Computed values

CTeY$_4$ [C2/c] was studied in DFT (r2SCAN), where its carbon electric field gradient (V$_{zz}$) equals -1.05 ×10²¹ V/m², its EFG asymmetry (C) equals 0.08, its tellurium electric field gradient (V$_{zz}$) equals -4.25 ×10²¹ V/m² and its EFG asymmetry (Te) equals 0.05.